{"formula": "Si2CO2", "case": "Ga substituting for Si in a sheet, 1 in 8", "xc": "PBEsol", "geometric thickness (center to center of the outermost atoms) [Å]": 4.091, "average distance from the dopant site to its 4 nearest neighbors [Å]": 1.922, "change in the in-plane area per atom [%]": 0.235}